First-principles data

Σ3 (111)[1$\bar{1}$0] symmetric tilt grain-boundary diffusion of the substitutional Ru–vacancy pair, vacancy on Ni sites, in CsCl-type NiAl
functional: RPBE
remark: not checked against measurements; a lower path may exist
migration energy along [1$\bar{1}$0]: 2.73 eV
migration energy along [11$\bar{2}$]: 2.73 eV
lowest activation energy for migration along the boundary minus that in the bulk: -0.41 eV
migration barrier in the easiest direction minus the bulk's, plus the segregation energy: -0.67 eV